Calculated properties

Ag3MnF6 in P2_1/c, No. 14 | r2SCAN+U | Mn magnetic moment 3.33 μ_B
TaNb14Mo in P4/mmm, No. 123 | DFT-r2SCAN | minimum Nb–Mo interatomic distance 2.82 Å | nearest-neighbour spacing d(Nb–Nb) 2.84 Å | minimum Ta–Nb interatomic distance 2.86 Å
Cu8Ga2Si in C2/m | DFT-r2SCAN | small-sphere absorption in water over the 400–700 nm range 21 μm²/μm³ | small-sphere absorption in water over the 700–1350 nm range 2.7 μm²/μm³
C7H11NO3S in Cc, No. 9 | r2SCAN+rVV10 | per-atom electron population of the occupied N(2p) states 3.5 | mean energy of the filled nitrogen 2p states measured from the valence band edge -3.85 eV | per-atom electron population of the occupied S(3p) states 1.6 | mean energy of the filled sulfur 3p states measured from the valence band edge -6.67 eV
Na3Sc3RhO8 in R-3m, No. 166 | DFT-r2SCAN | ΔE_hull 29 meV/atom | E_coh per atom 5.55 eV/atom | crystal density 3.95 g/cm3
Ag3Ga in P-6m2, No. 187 | DFT-r2SCAN | small-sphere absorption in water over the 400–700 nm range 16 μm²/μm³ | small-sphere absorption in water over the 700–1350 nm range 1.4 μm²/μm³
Ag4Ga2Al3 in P3m1 | DFT-r2SCAN | mean Bader effective charge QB of Ag -0.41 e | mean Bader effective charge QB of Ga -0.19 e | mean Bader effective charge QB of Al 0.67 e
K4Pu3ZrTe8 in R-3m | r2SCAN+rVV10 | minimum Zr–Te interatomic distance 2.97 Å | minimum Pu–Te interatomic distance 3.15 Å | minimum K–Te interatomic distance 3.45 Å
Mn3Si4 in I4/mmm, No. 139 | DFT-r2SCAN | real dielectric function ε1(633 nm) 19 | imaginary part of the dielectric function at 633 nm 16
Pr5Ge3C in P6_3/mcm, No. 193 | DFT-r2SCAN | minimum Pr–C interatomic distance 2.62 Å | minimum Pr–Ge interatomic distance 3.18 Å
RhPt in R-3m, No. 166 | DFT-r2SCAN | mean Bader effective charge QB of Rh 0.10 e | mean Bader effective charge QB of Pt -0.10 e
AlSe in C2/m | DFT-HSE06 | computed energy band gap 1.98 eV